Simulation summary

When MgPd6Bi [P4/mmm, No. 123] is calculated with PBEsol + SOC, the ρa(300 K) is 24 micro-ohm cm and the c-axis resistivity at room temperature is 28 micro-ohm cm.